Calculated properties

Formula & Case & Theory & Remark & Log10 of the rate of crossing the barrier in s⁻¹ (from the gas at 1 Torr, per free site, 25 °C) & Log10 of the rate of crossing the barrier in s⁻¹ (from the gas at 1 Torr, per free site, 250 °C) & Log10 of the rate of crossing the barrier in s⁻¹ (from the gas at 1 Torr, per free site, 600 °C) & Log10 of the rate constant of crossing the barrier in s⁻¹ (from the adsorbed state, 25 °C) & Log10 of the rate constant of crossing the barrier in s⁻¹ (from the adsorbed state, 250 °C) & Log10 of the rate constant of crossing the barrier in s⁻¹ (from the adsorbed state, 600 °C) \\
\hline
a-SiO2 with F at an areal density of 4.1 × 10¹⁴ cm⁻² & etch step (*O)SiF3 + FNO(g) → *ONO + SiF4(g) (FNO breaking the last Si-O back bond; once the site has reacted with 2 HF), at the Si atom initially coordinated to three F at 1.56, 1.57 and 1.57 Å and one O at 1.60 Å, breaking the 1.60 Å bond, 1.45 nm² supercell & transition-state theory on HSE06-D3(BJ)//r2SCAN+rVV10 with a ωB97M-V cluster correction & r2SCAN+rVV10 missed its lab check on barriers; a lower path may exist; one patch of a glass that a learned potential made; one site of one small amorphous model; the products lie above the transition state; the surface is metastable, as it has a lower form & -6.4 & -3.6 & -1.8 & -0.9 & 3.9 & 6.5 \\